DFT results

formula & system & theory & remark & thermochemical threshold E$_{th}$(0 K) [eV] \\
\hline
gas-phase dissociative ionization e⁻ + HfF2(NMe2) → HfF2 + NMe2⁺ (rearranged) + 2 e⁻ & - & B2GP-PLYP-D3(BJ)//ωB97X-D3(BJ) & not checked against measurements; the spin-orbit correction may lower a closed shell slightly too much & 9.75 \\
gas-phase dissociative electron attachment e⁻ + MoF5(hmds) → MoF4(hmds) + F⁻ & hmds: bis(trimethylsilyl)amido & PBE0-D3(BJ)//ωB97X-D3(BJ) & not checked against measurements & 0.00 \\